TiSnPtS6 (P3m1) by DFT (r2SCAN) → mh* (harmonic average over directions) 1.456 m₀
Na2Hg2TeSe (C2/m, no. 12) by r2SCAN+rVV10 → mh* (harmonic average over directions) 0.516 m₀, formation energy referenced to the C2/m phases of NaHgSe and NaHgTe 4.732 meV per atom
Be4CdTe5 (I-4m2, no. 119) by DFT (PBEsol) → mh* (harmonic average over directions) 0.312 m₀, Voigt–Reuss–Hill shear modulus 31.32 GPa, isotropic Young's modulus in the Voigt–Reuss–Hill (VRH) scheme 79.17 GPa, C11 102.7 GPa, C12 21.52 GPa
CaPbCdO2Cl2 (Cm, no. 8) by DFT (r2SCAN) (remark: doubtful) → mh* (harmonic average over directions) 1.107 m₀
Pb6SeTe5 (C2/m, no. 12) by hybrid DFT (HSE06) (remark: doubtful) → mh* (harmonic average over directions) 0.127 m₀
Bi4P2Se3 (P-3m1, no. 164) by r2SCAN+D3(BJ) → mh* (harmonic average over directions) 0.237 m₀
MgPb2S2Se (Immm, no. 71) by mBEEF → mh* (harmonic average over directions) 0.256 m₀
TaBiO5 (C2/c, no. 15) by vdW-DF → mh* (harmonic average over directions) 2.823 m₀
MgCd2SeSTe (Cm) by r2SCAN+SOC → mh* (harmonic average over directions) 0.351 m₀
AsSeBr (P3m1, no. 156) by HLE16 → mh* (harmonic average over directions) 1.135 m₀
ordered BeS0.5Se0.5 (I-42d, no. 122) by DFT (PBEsol) → mh* (harmonic average over directions) 0.535 m₀, Voigt–Reuss–Hill shear modulus 58.85 GPa, isotropic Young's modulus in the Voigt–Reuss–Hill (VRH) scheme 144.4 GPa, C11 144.0 GPa, C12 59.73 GPa
Hg3Mg3ZnSe7 (R3, no. 146) by DFT (r2SCAN) → mh* (harmonic average over directions) 0.322 m₀, ω_max(Γ) of the simulation cell 285.2 cm^-1, formation energy referenced to the R3 phases of Hg3Zn4Se7 and Hg3Mg4Se7 1.893 meV per atom